Q: What does r2SCAN ΔSCF on r2SCAN+rVV10 geometries give for a Cl atom (bonded to Ti) of intact adsorbed TiCl4 on bare a-InGaZnO4 (adsorbed at a surface density of 0.86 × 10¹⁴ per cm²) (remark: not checked against measurements; one small patch, and a learned potential made the glass)?
A: The core-level Cl 2p3/2 binding-energy shift (relative to Cl bonded to Ti in gaseous TiCl4) is -1.82 eV, the initial-state part of the Cl 2p3/2 shift (relative to Cl bonded to Ti in gaseous TiCl4) is -0.43 eV and the final-state (screening) part of the Cl 2p3/2 shift (relative to Cl bonded to Ti in gaseous TiCl4) is -1.39 eV.

Task: estimate the r2SCAN ΔSCF on r2SCAN+rVV10 geometries result for a Cl atom (bonded to Si of the surface) of reacted SnCl4 (split into Cl3Sn (on Si) and Cl (on Si)) on silicon (100) surface in the 2×1 reconstruction with one hydrogen atom bonded to each dimer atom (adsorbed at a surface density of 0.85 × 10¹⁴ per cm²) (remark: not checked against measurements; other products may be lower).
Answer: core-level Cl 2p3/2 binding-energy shift (relative to Cl bonded to Sn in gaseous SnCl4) -2.46 eV, initial-state part of the Cl 2p3/2 shift (relative to Cl bonded to Sn in gaseous SnCl4) -0.85 eV and final-state (screening) part of the Cl 2p3/2 shift (relative to Cl bonded to Sn in gaseous SnCl4) -1.61 eV

Q: What does PBEsol ΔSCF on r2SCAN+rVV10 geometries give for a Cl atom (in Cl4Ta; bonded to Ta; one of 2 alike) of the adsorbed product of the step O-H* + TaCl5 → O-TaCl4* + HCl on hydroxylated m-HfO2(-111) with terminal and bridging OH coverages of 2.3 and 2.3 nm⁻² (adsorbed at a surface density of 0.76 × 10¹⁴ per cm²) (remark: not checked against measurements; the product may have lower forms)?
A: The core-level Cl 2p3/2 binding-energy shift (relative to Cl bonded to Ta in gaseous TaCl5, the mean over its unlike such atoms) is -2.31 eV.

Q: What does RPBE ΔSCF on r2SCAN+rVV10 geometries give for a Cl atom (in Cl5W; bonded to W, and to Ir of the surface; one of 2 alike) of reacted WCl6 (split into Cl5W (on Ir and O) and Cl (on Ir)) on Ir(111)-(2×2) with 0.25 ML of O in fcc sites (adsorbed at a surface density of 0.98 × 10¹⁴ per cm²) (remark: not checked against measurements; other products may be lower)?
A: The core-level Cl 2p3/2 binding-energy shift (relative to Cl bonded to W in gaseous WCl6, after adding the adsorbate-free surface's work function) is -1.85 eV.

Task: estimate the r2SCAN ΔSCF on r2SCAN+rVV10 geometries result for a Cl atom (in Cl2MoO2; bonded to Mo) of reacted MoO2Cl2 (split into Cl2MoO (on Al and Ru) and O (on Al and Ru)) on clean (110) surface of RuAl (adsorbed at a surface density of 1.00 × 10¹⁴ per cm²) (remark: not checked against measurements; other products may be lower).
Answer: core-level Cl 2p3/2 binding-energy shift (relative to Cl bonded to Mo in gaseous MoO2Cl2, after adding the adsorbate-free surface's work function) -3.64 eV, initial-state part of the Cl 2p3/2 shift (relative to Cl bonded to Mo in gaseous MoO2Cl2, after adding the adsorbate-free surface's work function) -1.28 eV and final-state (screening) part of the Cl 2p3/2 shift (relative to Cl bonded to Mo in gaseous MoO2Cl2, after adding the adsorbate-free surface's work function) -2.36 eV

Task: estimate the r2SCAN ΔSCF on r2SCAN+rVV10 geometries result for a Cl atom (in Cl3Hf; bonded to Hf; Cl-Hf 2.32 Å; one of 2 alike) of reacted HfCl4 (split into Cl3Hf (on F and O) and Cl (on Al)) on amorphous Al2O3 bearing 7.2 fluorine atoms per square nanometer (adsorbed at a surface density of 0.90 × 10¹⁴ per cm²) (remark: not checked against measurements; one small patch, and a learned potential made the glass; the surface is metastable, as it has a lower form; other products may be lower).
Answer: core-level Cl 2p3/2 binding-energy shift (relative to Cl bonded to Hf in gaseous HfCl4) -1.08 eV, initial-state part of the Cl 2p3/2 shift (relative to Cl bonded to Hf in gaseous HfCl4) -0.36 eV and final-state (screening) part of the Cl 2p3/2 shift (relative to Cl bonded to Hf in gaseous HfCl4) -0.72 eV

Task: estimate the r2SCAN ΔSCF on r2SCAN+rVV10 geometries result for a Cl atom (bonded to 3 W of the surface; one of 2 alike) of reacted WCl5 (split into Cl3W (on W) and 2 × Cl (on W)) on uncovered (110) face of tungsten (adsorbed at a surface density of 0.88 × 10¹⁴ per cm²) (remark: not checked against measurements; other products may be lower).
Answer: core-level Cl 2p3/2 binding-energy shift (relative to Cl bonded to H in gaseous HCl, after adding the adsorbate-free surface's work function) -2.98 eV, initial-state part of the Cl 2p3/2 shift (relative to Cl bonded to H in gaseous HCl, after adding the adsorbate-free surface's work function) 1.45 eV and final-state (screening) part of the Cl 2p3/2 shift (relative to Cl bonded to H in gaseous HCl, after adding the adsorbate-free surface's work function) -4.43 eV

Task: estimate the PBEsol ΔSCF on r2SCAN+rVV10 geometries result for a Cl atom (in Cl4H2NSi2; bonded to Si; Cl-Si 2.05 Å; one of 3 alike) of the adsorbed product of the step N-Si(SiCl3)Cl2* + NH3 → N-Si(SiCl3)Cl(NH2)* + HCl (earlier: Si2Cl6 binds at N-H and loses Cl as HCl; SiCl3 = trichlorosilyl) on β-Si3N4(0001) with 6.0 NH2 and 6.0 NH per nm² (coverage 0.67 per nm²) (remark: not checked against measurements; the product may have lower forms).
Answer: core-level Cl 2p3/2 binding-energy shift (relative to Cl bonded to Si in gaseous Si2Cl6) -2.17 eV

Q: What does RPBE ΔSCF on r2SCAN+rVV10 geometries give for a Cl atom (bonded to Si) of intact adsorbed SiCl2 on Ru(0001), with a quarter layer of O in hcp hollows (2×2) (coverage 0.99 per nm²) (remark: not checked against measurements; a bond of the surface opens)?
A: The core-level Cl 2p3/2 binding-energy shift (relative to Cl bonded to Si in gaseous SiCl2, after adding the adsorbate-free surface's work function) is -2.03 eV.

Task: estimate the r2SCAN ΔSCF on r2SCAN+rVV10 geometries result for a Cl atom (bonded to B; accepting an H bond from O; one of 3 alike) of intact adsorbed BCl3 on am-SiO2 with a surface OH concentration of 4.1 per nm² (adsorbed at a surface density of 0.69 × 10¹⁴ per cm²) (remark: not checked against measurements; one small patch, and a learned potential made the glass; the surface is metastable, as it has a lower form).
Answer: core-level Cl 2p3/2 binding-energy shift (relative to Cl bonded to B in gaseous BCl3) -1.74 eV, initial-state part of the Cl 2p3/2 shift (relative to Cl bonded to B in gaseous BCl3) -1.01 eV and final-state (screening) part of the Cl 2p3/2 shift (relative to Cl bonded to B in gaseous BCl3) -0.73 eV

Q: What does PBEsol ΔSCF on r2SCAN+rVV10 geometries give for a Cl atom (bonded to 3 Mo of the surface; one of 2 alike) of reacted SOCl2 (split into S (on Mo), O (on Mo) and 2 × Cl (on Mo)) on bare Mo(110) (coverage 0.89 per nm²) (remark: not checked against measurements; other products may be lower)?
A: The core-level Cl 2p3/2 binding-energy shift (relative to Cl bonded to S in gaseous SOCl2, after adding the adsorbate-free surface's work function) is -2.27 eV.

Task: estimate the RPBE ΔSCF on r2SCAN+rVV10 geometries result for a Cl atom (bonded to 3 Co of the surface) of reacted HCl (split into Cl (on Co) and H (on Co)) on uncovered (0001) face of cobalt (adsorbed at a surface density of 1.19 × 10¹⁴ per cm²) (remark: not checked against measurements; other products may be lower).
Answer: core-level Cl 2p3/2 binding-energy shift (relative to Cl bonded to H in gaseous HCl, after adding the adsorbate-free surface's work function) -3.87 eV